Calculations on HfO4V2 (Imma) with DFT-PBEsol yield an electron band mass of 0.53 m₀. Calculations on Au5Cr (Cmmm) (-2.25% (001) biaxial strain, out-of-plane dimension fixed) with r2SCAN-L yield a magnetization M of 0.0 Bohr magnetons per atom. Calculations on C2Lu4SbSn (P-6m2) with DFT-PBEsol yield a mean atomic volume of 20 Å3/atom. With PET-OMAD-S (machine-learned potential), we obtain for CdP2Si (I-42d) a G_VRH of 37.84 GPa, an isotropic Young's modulus in the Voigt–Reuss–Hill (VRH) scheme of 98.29 GPa, an elastic tensor component C11 of 120.5 GPa, an elastic tensor component C12 of 64.46 GPa, an elastic tensor component C13 of 64.90 GPa and an elastic tensor component C33 of 104.5 GPa. Calculations on Al5InP6 (R3) with v2-sregTM yield an electron band mass of 0.34 m₀. Calculations on NVW (P3m1) with WC yield a mean atomic volume of 11 Å3/atom. With TM, we obtain for AgBaBiSr (F-43m) (at the lattice parameters of BaCaAgBi) a N(E) within ~0.2 eV of EF of 0.081 states/eV per atom. With DFT-HSE06, we obtain for As5B2Ga2In (R3m) (at 6 GPa) a theoretical minimum direct band gap of 0.341 eV. With HSE12, we obtain for La2Ag4ZnIn3 (Amm2) (+6.75% shear strain between [100] and [010]) a N(E) within ~0.2 eV of EF of 0.491 states/eV per atom, an E(ε) − E(0) of 12.97 meV per atom and a σ_shear of 2.291 GPa. Calculations on AlCa2Sr (P4/mmm) with DFT (LDA) yield a lowest optical phonon frequency at Γ (imaginary shown as negative) of 72.95 cm⁻¹. Calculations on AlCuIr2 (P4/mmm) with DFT-r2SCAN yield an ab-plane ρ × λ of 8.332 10⁻¹⁶ Ω m² and a ρλ product along [001] of 7.732 10⁻¹⁶ Ω m². Calculations on MgNa2SiSe4 (I-42m) with HISS+SOC yield a mean atomic volume of 27 Å3/atom.